Computed values

With DFT (PBE), we obtain for Nb$_{2}$CN in Imma (+0.5% uniaxial strain along [100]) an energy relative to the unstrained structure of 0.440 meV per atom and a uniaxial stress (tension positive) of 2.084 GPa. With DFT (PBE), we obtain for AlMoCo$_{6}$ in P4/mmm (remark: doubtful: it includes the strain energy of another functional's geometry) a heat of formation of -0.06 eV per atom. Calculations on In$_{3}$GaAs$_{3}$Sb in Amm2 with DFT (PBEsol) (remark: without LO-TO splitting) yield an ω$_{max}$(Γ) of 215 1/cm. With r2SCAN meta-GGA, we obtain for AlBNP in P3m1 (-1% biaxial strain in the (0001) plane) a theoretical VBM–CBM gap of 1.46 eV. With PW91, we obtain for SnGe$_{3}$C$_{4}$ in C2/m a theoretical VBM–CBM gap of 0.30 eV. With DFT (PBEsol), we obtain for In$_{4}$Ga$_{2}$P$_{3}$As$_{3}$ in Cm (-1% uniaxial strain along [001]) an energy relative to the unstrained structure of 0.498 meV per atom and a uniaxial stress (tension positive) of -0.605 GPa. With DFT (PBEsol), we obtain for vacancy-ordered double perovskite Cs$_{2}$SnCl$_{6}$ (remark: doubtful) a directionally averaged hole effective mass (harmonic mean) of 1.708 mₑ. With MACE-MPA-0+D3(BJ) (machine-learned potential), we obtain for RbLiTa2O6 in Amm2 a mean atomic volume of 12.9 Å³ per atom. Calculations on K$_{2}$ClBr in R-3m (+1.6% biaxial strain in the (0001) plane) with HSE06@PBE yield a theoretical minimum direct band gap of 5.584 eV. With DFT-LDA, we obtain for Cs$_{4}$F$_{2}$ICl in P4/mnc (remark: doubtful: it includes the strain energy of another functional's geometry) a heat of formation of -2.32 eV per atom. With DFT (PBEsol), we obtain for NiV2O6 in C2/m a heat of formation of -2.00 eV per atom. Calculations on Hf$_{2}$ZrGeO$_{8}$ in Pm with DFT (PBEsol) yield a density of 8.053 g/cm3, an average nearest-neighbor distance ⟨d$_{NN}$⟩ of 1.959 Å, a lattice parameter along the a axis of 5.403 Å, a b of 3.481 Å, a c of 7.257 Å and an angle β between the conventional lattice vectors a and c of 101.4 deg.